MnScGe (space group P4/nmm, No. 129), (100) surface, film thickness 9.5 Å / r2SCAN / near-Fermi-level density of states (DOS, window half-width ≈ 0.2 eV): 0.574 states/eV per atom / spin polarisation in the vicinity of the Fermi level: -4.89 % / maximum site-projected spin moment: 3.500 μ_B
CuAuSrGe2 (space group I-4m2, No. 119), (100) surface, film thickness 8.7 Å / HSEsol (remark: doubtful) / near-Fermi-level density of states (DOS, window half-width ≈ 0.2 eV): 0.318 states/eV per atom
CeOsSi3 (space group I4mm), (100) surface, 6.2 Å film / PBEsol / near-Fermi-level density of states (DOS, window half-width ≈ 0.2 eV): 1.579 states/eV per atom
Fe2LaSi (space group R3m, No. 160), (11-20) surface, film thickness 7.8 Å / HSE06 / near-Fermi-level density of states (DOS, window half-width ≈ 0.2 eV): 0.427 states/eV per atom / spin polarisation in the vicinity of the Fermi level: -21.58 % / maximum site-projected spin moment: 2.892 μ_B
ReMoS2Se2 (space group Pm, No. 6), 2D sheet, 1-layer-thick film / rev-vdW-DF2 / near-Fermi-level density of states (DOS, window half-width ≈ 0.2 eV): 0.486 states/eV per atom
Sn2Au3Pd4 (space group C2/m, No. 12), (001) surface, film thickness 8.4 Å / optPBE-vdW / near-Fermi-level density of states (DOS, window half-width ≈ 0.2 eV): 0.468 states/eV per atom
MoWLa2C3 (space group Cm, No. 8) / r2SCAN / near-Fermi-level density of states (DOS, window half-width ≈ 0.2 eV): 0.375 states/eV per atom
Al5CuRu4, (110) thin film, approximately 9 Å thick, {310} in cubic notation / LDA / near-Fermi-level density of states (DOS, window half-width ≈ 0.2 eV): 0.714 states/eV per atom
Mo4W3Nb2 (space group P-3m1, No. 164), (11-20) surface, film thickness 4.5 Å / HSE06 / near-Fermi-level density of states (DOS, window half-width ≈ 0.2 eV): 0.626 states/eV per atom
Sc2MgN (space group P63/mmc, No. 194) / PBEsol / near-Fermi-level density of states (DOS, window half-width ≈ 0.2 eV): 0.961 states/eV per atom / single-crystal elastic constant C11: 166.9 GPa / single-crystal elastic constant C12: 64.53 GPa / single-crystal elastic constant C13: 25.07 GPa / single-crystal elastic constant C33: 150.7 GPa / single-crystal elastic constant C44: -2.76 GPa
WV2, (10-10) thin film, ~11 Å thick ({211} of the parent cubic lattice), outermost V replaced by Nb / MS-PBEl / near-Fermi-level density of states (DOS, window half-width ≈ 0.2 eV): 1.132 states/eV per atom
Y5P4S (space group I4/m, No. 87) / LDA / near-Fermi-level density of states (DOS, window half-width ≈ 0.2 eV): 0.183 states/eV per atom
D022 niobium trialuminide, (100) surface, film thickness 3.8 Å / PBEsol / near-Fermi-level density of states (DOS, window half-width ≈ 0.2 eV): 0.980 states/eV per atom
VTi2C3 (space group I4/mmm, No. 139) / LDA / near-Fermi-level density of states (DOS, window half-width ≈ 0.2 eV): 0.370 states/eV per atom
Pd5Sn (space group Cmmm), (100) surface, 8.0 Å film / PBEsol / near-Fermi-level density of states (DOS, window half-width ≈ 0.2 eV): 0.826 states/eV per atom
TlVF2 (space group R-3m, No. 166), (11-20) surface, film thickness 9.8 Å / HSE06 / near-Fermi-level density of states (DOS, window half-width ≈ 0.2 eV): 0.122 states/eV per atom / spin polarisation in the vicinity of the Fermi level: 16.07 % / maximum site-projected spin moment: 2.448 μ_B
Co3RhRu3 (space group R3m, No. 160) / vdW-DF2 / near-Fermi-level density of states (DOS, window half-width ≈ 0.2 eV): 1.271 states/eV per atom / spin polarisation in the vicinity of the Fermi level: -18.39 % / maximum site-projected spin moment: 1.499 μ_B
Ti2CSb (space group R-3m, No. 166) / HSE06 / near-Fermi-level density of states (DOS, window half-width ≈ 0.2 eV): 0.662 states/eV per atom / Fermi velocity averaged over the Fermi surface: 4.710 10⁵ m/s
Nb2HfGe (space group Cmcm, No. 63) / r2SCAN-L / near-Fermi-level density of states (DOS, window half-width ≈ 0.2 eV): 0.609 states/eV per atom
FeMn (space group P-3m1, No. 164), (10-10) surface, film thickness 8.5 Å / MVS / near-Fermi-level density of states (DOS, window half-width ≈ 0.2 eV): 1.189 states/eV per atom / spin polarisation in the vicinity of the Fermi level: -17.93 % / maximum site-projected spin moment: 3.426 μ_B
CoMnVSi (space group F-43m, No. 216), (110) surface, film thickness 5.9 Å / r2SCAN (remark: doubtful) / near-Fermi-level density of states (DOS, window half-width ≈ 0.2 eV): 0.714 states/eV per atom / spin polarisation in the vicinity of the Fermi level: -32.04 % / maximum site-projected spin moment: 2.689 μ_B
LaAuInGa2 (space group Imm2) / PBEsol / near-Fermi-level density of states (DOS, window half-width ≈ 0.2 eV): 0.283 states/eV per atom
CrB-type niobium monoboride, (100) surface, film thickness 9.8 Å / HSE06 / near-Fermi-level density of states (DOS, window half-width ≈ 0.2 eV): 0.321 states/eV per atom
Mo2Nb6Hf (space group C2/m, No. 12), (001) surface, film thickness 9.3 Å / HSE06 / near-Fermi-level density of states (DOS, window half-width ≈ 0.2 eV): 0.673 states/eV per atom